Simulation summary

Crystal, Case, Method, Remark, Lower bound of log10 of the oxidized-W-to-HfO2 uptake-rate ratio at 150 °C, Upper end of the estimated range of log10 of the oxidized W to HfO2 uptake rate ratio at 150 °C
non-crystalline WO3 bearing 4.1 surface OH per nm² to mimic the native oxide of W metal in comparison with non-crystalline HfO2 bearing 6.7 surface OH per nm², "initial uptake of tetrakis(dimethylamido)hafnium after the inhibitor trimethoxy(propyl)silane (100 Pa; a layer with a one-molecule gap in each cell wherever it stays), precursor at 10 Pa", transition-state theory on optB88-vdW//r2SCAN+rVV10 (no better than guessing on published processes), "r2SCAN+rVV10 missed its lab check on sticking probabilities; first steps on ideal surfaces, not a film's selectivity; one patch of a glass that a learned potential made; the limits are for a further step that takes 1 s or no time; this approach missed its lab check on selectivity; uptake on oxidised W is rough", 2.1, 7.4